{"formula": "Mo(321) with adsorbed MoO2I2", "xc": "rev-vdW-DF2", "remark": "this method missed its lab check on binding energies", "harmonic free energy of adsorption at 10 Pa (200 °C) [eV]": -5.63, "harmonic free energy of adsorption at 10 Pa (300 °C) [eV]": -5.34, "harmonic free energy of adsorption at 10 Pa (400 °C) [eV]": -5.05}